First-principles data

SrCaTi<sub>2</sub>O<sub>6</sub> (strontium calcium titanium oxide) [#107]; rSCAN; theoretical smallest direct gap 2.393 eV
Bi3Sb3Se2STe6, sheet, +1.5% uniaxial strain in its plane, at right angles to a shortest lattice vector; DFT (PBE) (remark: doubtful); ionization potential 5.88 eV